Calculated properties

1. beta-N4Si3, Ge_Si-H_i, total magnetization (μB): 0 for q = +1, 1 for q = 0: HSE06 (remark: it has rearranged away from the named sites; one charge is never the lowest (negative U)) generalized coordinate change ΔQ, charge states +1/0 11.55 amu^½ Å, maximum displacement of any atom between the q = +1 and q = 0 geometries 1.45 Å
2. alpha-quartz SiO2 (P3221), interstitial F, net spin 0 μB at charge +1 and 1 μB at charge 0, in a metastable form at charge +1: DD-r2SCAN (remark: the same atoms are lower as another defect) generalized coordinate change ΔQ, charge states +1/0 7.17 amu^½ Å, maximum displacement of any atom between the q = +1 and q = 0 geometries 0.89 Å
3. 4H-CSi (P63mc), vanadium-for-Si substitution adjacent to H at an interstitial site, Si(k) site, total magnetization 1 μ_B (q = +1) and 2 μ_B (q = 0): HISS generalized coordinate change ΔQ, charge states +1/0 2.15 amu^½ Å, maximum displacement of any atom between the q = +1 and q = 0 geometries 0.38 Å
4. interstitial O near the Al2O3/GaAs(001) interface, the GaAs being Ga-terminated, 0.7 Å into the GaAs from interface 2, the lower cation-terminated (001) face of GaAs against Al2O3, bonded to 4 Al at charge 0, bonded to 2 Al at charge -2: HSE06 (remark: one site in one model; the defect moves or rebonds away from this site; its depth differs with its charge; this method missed its lab check; includes rebonding) offset ΔQ of the potential energy minima in the configuration coordinate diagram, 0/-2 21.0 amu^½ Å
5. OZn, N_O-Va_Zn, spin state with total moment 1 μB for defect charge 0 and 2 μB for defect charge -1, metastable form of the defect at charge 0: HSE06 (remark: one charge is never the lowest (negative U); may be a broken-symmetry spin state) generalized coordinate change ΔQ, charge states 0/-1 2.55 amu^½ Å, maximum displacement of any atom between the q = 0 and q = -1 geometries 0.15 Å
6. antiferrodistortive O3SrTi, Au_Ti defect, total magnetization (μB): 0 for q = +1, 1 for q = 0: HSE06 (remark: one charge is never the lowest (negative U); depends on the cell's size; may include a distortion of the host itself) generalized coordinate change ΔQ, charge states +1/0 2.69 amu^½ Å, maximum displacement of any atom between the q = +1 and q = 0 geometries 0.23 Å
7. monoclinic Ga2O3, Fe_Ga-H_i, gallium site having 6 oxygen neighbours, mean distance 2.00 Å, excess of spin-up over spin-down worth 5 μB at charge +1 and 4 μB at charge 0, charge +1 relaxed to a metastable form: HISS generalized coordinate change ΔQ, charge states +1/0 1.88 amu^½ Å, maximum displacement of any atom between the q = +1 and q = 0 geometries 0.45 Å
8. cubic diamond (C), In_C defect, total magnetization (μB): 1 for q = 0, 0 for q = -1: DD-r2SCAN generalized coordinate change ΔQ, charge states 0/-1 0.48 amu^½ Å, maximum displacement of any atom between the q = 0 and q = -1 geometries 0.03 Å
9. diamond cubic Si (Fd-3m), Ge on Si's site next to Se on Si's site, net spin 0 μB at charge +2 and 1 μB at charge +1: r2SCAN generalized coordinate change ΔQ, charge states +2/+1 0.46 amu^½ Å, maximum displacement of any atom between the q = +2 and q = +1 geometries 0.03 Å
10. GaP, Ir_Ga defect, total magnetization (μB): 0 for q = +2, 1 for q = +1: DD-r2SCAN generalized coordinate change ΔQ, charge states +2/+1 1.99 amu^½ Å, maximum displacement of any atom between the q = +2 and q = +1 geometries 0.12 Å
11. α-Al2O3 (R-3c), Ag on Al's site, net spin 1 μB at charge +1 and 2 μB at charge 0: HSE06 generalized coordinate change ΔQ, charge states +1/0 1.33 amu^½ Å, maximum displacement of any atom between the q = +1 and q = 0 geometries 0.10 Å